LiScTe2 (space group P3m1) by PET-OMat-S (machine-learned potential) => elastic stiffness constant C44 1.70 GPa, Poisson's ratio from the Hill-averaged bulk and shear moduli 0.379
KAlO2 (space group C2) by r2SCAN => lowest zone-centre optic mode frequency (negative when imaginary) 53.84 cm⁻¹, orientationally averaged electronic relative permittivity ε_r,∞ 2.183, long-wavelength refractive index n_∞ averaged over polarisation directions 1.478; vs experiment: KAlO2 (cubic, Fd-3m): refractive index = 1.603 (single crystal, at 589 nm)
SrAg2Si2 (space group I4/mmm, No. 139), keeping the SrAg2Zn2 lattice by HSE06 => calculated bandgap energy 0.00 eV
YAu5 (space group P4/mmm, No. 123) by PET-OMAD-S (machine-learned potential) (remark: without LO-TO splitting) => ω_max(Γ) 178 cm⁻¹
Mg2Pb3S5 (space group R-3m, No. 166), uniaxially strained by +1% along [1-100] by PBEsol (remark: without LO-TO splitting) => ω_max(Γ) 315 cm⁻¹
MgZnO2 (space group Cmmm, No. 65), ε_biax = +1.5% in the (001) plane by r2SCAN0 => calculated bandgap energy 4.74 eV; vs experiment: Mg0.5Zn0.5O (alloy): band gap = 4.5 eV (film)
LiO2Cl (space group Cmcm) by evGW0@r2SCAN => calculated lowest direct band-gap energy E_dir 7.809 eV
Mn3Mo (space group Immm), -0.8% biaxial strain in the (001) plane by PBEsol => volume per atom 11.8 Å³/atom